1. GaAlO3 in Pmn21, No. 31: PBEsol first-shell Al bond distance (max.) 1.805 Å
2. In2AlP2Sb in Imm2, No. 44, -1% uniaxial strain along [001]: r²SCAN first-shell Al bond distance (max.) 2.631 Å, average strain perpendicular to the loading direction 0.343 %
3. LaAlO3 in Imma, at 8 GPa: PBEsol first-shell Al bond distance (max.) 1.873 Å, volume strain εV -3.687 %
4. GaAl3P3As in Cm, No. 8, -1% biaxial strain in the (001) plane: PBEsol first-shell Al bond distance (max.) 2.434 Å, strain along the (001) plane normal 0.822 %
5. AlB2N2P in Cm, No. 8, -0.5% uniaxial strain along [001]: PBE+D3(BJ) (remark: doubtful: the result may have an error that comes from the set-up or the analysis) first-shell Al bond distance (max.) 1.873 Å
6. Ga5AlN6 in Cm, +2.4% biaxial strain in the (001) plane: PBE first-shell Al bond distance (max.) 1.953 Å, strain along the (001) plane normal -1.090 %
7. ScAl3O6 in Cm, +3.6% biaxial strain in the (100) plane: r²SCAN first-shell Al bond distance (max.) 2.123 Å, strain along the (100) plane normal -3.707 %
8. Ga2AlAs3 in Imm2, No. 44, -1.6% biaxial strain in the (001) plane: PBEsol first-shell Al bond distance (max.) 2.447 Å, strain along the (001) plane normal 1.514 %
9. TiTaAl4 in Imma, No. 74, +1.5% uniaxial strain along [010]: PBEsol first-shell Al bond distance (max.) 2.932 Å, average strain perpendicular to the loading direction -0.417 %
10. Ti2NbAl5 in Pmm2, No. 25, -2% biaxial strain in the (100) plane: PBE first-shell Al bond distance (max.) 2.925 Å, strain along the (100) plane normal 1.771 %
11. AlInGa4P4As2 in Cm, No. 8, -2% biaxial strain in the (100) plane: PBEsol first-shell Al bond distance (max.) 2.433 Å, strain along the (100) plane normal 1.049 %
12. ordered Ga0.5Al0.5As in Cm, No. 8, +1% biaxial strain in the (001) plane: r²SCAN first-shell Al bond distance (max.) 2.477 Å, strain along the (001) plane normal -0.726 %
13. AgAuCu3Al5 in Cm, No. 8, -1% biaxial strain in the (100) plane: PBE first-shell Al bond distance (max.) 3.189 Å, strain along the (100) plane normal 0.781 %
14. ScAlSi2O7 in C2, No. 5, -0.75% biaxial strain in the (100) plane: PBE first-shell Al bond distance (max.) 1.992 Å, strain along the (100) plane normal 0.630 %
15. PtNiCu2Al4 in Pmmm, No. 47, -1% biaxial strain in the (001) plane: PBEsol first-shell Al bond distance (max.) 3.134 Å, strain along the (001) plane normal 1.545 %
16. Ga5AlAs6 in C222, No. 21, +2% biaxial strain in the (001) plane: PBE first-shell Al bond distance (max.) 2.502 Å, strain along the (001) plane normal -1.795 %
17. GaAl2Sb3 in Imm2, No. 44, +0.75% uniaxial strain along [010]: PBEsol first-shell Al bond distance (max.) 2.677 Å, average strain perpendicular to the loading direction -0.192 %
18. Ir3AgCu4Al8 in Cm, No. 8, -1% biaxial strain in the (100) plane: PBE first-shell Al bond distance (max.) 3.191 Å, strain along the (100) plane normal 0.904 %
19. SrCaAl4Si4 in P2/m, -1% biaxial strain in the (001) plane: PBE first-shell Al bond distance (max.) 2.603 Å, strain along the (001) plane normal 0.598 %
20. Ga2AlSbAs2 in Cm, No. 8, -2% biaxial strain in the (001) plane: r²SCAN first-shell Al bond distance (max.) 2.655 Å, strain along the (001) plane normal 1.472 %
21. ordered In0.5Al0.5N in Cm, No. 8, +3.6% uniaxial strain along [010]: r²SCAN first-shell Al bond distance (max.) 2.020 Å, average strain perpendicular to the loading direction -0.994 %
22. ordered Sc0.5Al0.5N in Cm, No. 8, -1% biaxial strain in the (010) plane: r²SCAN first-shell Al bond distance (max.) 1.957 Å
23. YScAlInN4 in Cm, -1.2% uniaxial strain along [001]: r²SCAN first-shell Al bond distance (max.) 2.150 Å, average strain perpendicular to the loading direction 0.262 %
24. In3AlGaAs5 in Cm, No. 8, -1% uniaxial strain along [010]: PBEsol first-shell Al bond distance (max.) 2.475 Å, average strain perpendicular to the loading direction 0.267 %